m-ZrO₂, Ga–Si defect pair (Ga_Zr–Si_Zr), charge 0, spin 1/2, about C1 symmetry, nucleus: Zr with 7 O at 2.04 to 2.36 Å, 2.16 Å from the atom with the most spin by HSE06 (remark: a lower, rearranged state exists; the isotropic part is numerically unsure by about 3 MHz; the isotropic part lacks core polarization) → isotropic ⁹¹Zr hyperfine coupling a 8.22 MHz